{"formula": "Ca1 Ir4 La2 Mg3", "sg": "C222, orthorhombic", "xc": "SCAN", "remark": "doubtful: it includes the strain energy of another functional's geometry", "formation energy [eV per atom]": -0.51}
{"formula": "Au4 In1 Sb3", "sg": "Cmmm, orthorhombic", "case": "+1.5% (010) biaxial strain", "xc": "BEEF-vdW", "density of states within about 0.2 eV of the Fermi level [states/eV per atom]": 0.497, "energy relative to the unstrained cell [meV/atom]": 4.136, "mean in-plane stress, positive in tension [GPa]": 1.790}
{"formula": "Cd2 S3 Sn1", "sg": "Immm, orthorhombic", "xc": "SevenNet-l3i5 (machine-learned potential)", "volume [Å³ per atom]": 22.1}
{"formula": "Cl1 Se1 Y1", "sg": "Pmmn, orthorhombic", "xc": "LMBJ", "remark": "doubtful", "hole mass (harmonic mean over directions) [m_e]": 0.899}
{"formula": "cubic BaVO3", "case": "+3% [111] uniaxial strain", "xc": "GGA-PBEsol", "remark": "doubtful", "largest spin moment on one atom [μB]": 0.279}
{"formula": "Ca1 Fe1 N2 Sr1", "sg": "C2/m, monoclinic", "xc": "GGA-PBEsol", "remark": "not the ground state", "volume [Å³ per atom]": 16.6}
{"formula": "Sn3 U1", "sg": "Pm-3m, cubic", "xc": "LDA (VWN)", "remark": "not the ground state; doubtful", "spin polarisation near the Fermi level [%]": 44.74, "largest spin moment on one atom [μB]": 1.036}
{"formula": "Re1 S2 Se4 Ta2", "sg": "P3m1, trigonal", "xc": "DFT-LDA", "formation energy [eV per atom]": -0.69}
{"formula": "Ca1 Fe1 P2 Rh1", "sg": "I-4m2, tetragonal", "xc": "GGA-PBEsol", "formation energy [eV per atom]": -0.97}
{"formula": "Ba2ZrGeO6", "sg": "P4/mmm", "xc": "SevenNet-0 (machine-learned potential)", "elastic constant C44 [GPa]": 98.02, "Poisson's ratio (Hill average)": 0.250, "longitudinal speed of sound in a polycrystal [km/s]": 6.561, "transverse speed of sound in a polycrystal [km/s]": 3.789, "elastic Debye temperature [K]": 520.8}
{"formula": "mercury selenide", "sg": "P63/mmc, hexagonal", "xc": "GGA-PBEsol", "remark": "doubtful", "density of states within about 0.2 eV of the Fermi level [states/eV per atom]": 0.425}
{"formula": "Ge1 Hf1 O6 Sc2", "sg": "P-6m2, hexagonal", "case": "lattice fixed to that of CdSc2HfO6", "xc": "r²SCAN", "theoretical band gap [eV]": 0.00}
{"formula": "Ge1 Ru2 Si1", "sg": "P21, monoclinic", "xc": "SevenNet-0 (machine-learned potential)", "bulk modulus [GPa]": 95}
{"formula": "MnNiF6", "sg": "R-3", "xc": "vdW-DF2", "shear modulus (Hill average) [GPa]": 35.67, "Young's modulus (Hill average) [GPa]": 83.05, "elastic constant C11 [GPa]": 77.43, "elastic constant C12 [GPa]": -2.36, "elastic constant C13 [GPa]": 36.35, "elastic constant C33 [GPa]": 109.0}
{"formula": "Ba2 Co1 N1 Pt1", "sg": "P4/mmm, tetragonal", "xc": "TM", "remark": "not the ground state; doubtful", "volume [Å³ per atom]": 22.1}
{"formula": "Hf1 In2 Zn12 Zr1", "sg": "I4/mmm, tetragonal", "case": "lattice fixed to that of HfZrPd12In2", "xc": "rMS-RPBEl", "theoretical band gap [eV]": 0.00}